Calculated properties

With DFT-PBEsol, we obtain for AgBa₂Sb (R3m, No. 160) a mean atomic volume of 41.8 Å³ per atom.